Calculated properties

Task: estimate the optB88-vdW result for Mg2 S1 Se2 Zn1 (space group No. 36).
Answer: calculated smallest valence-to-conduction band gap at the same k-point 2.462 eV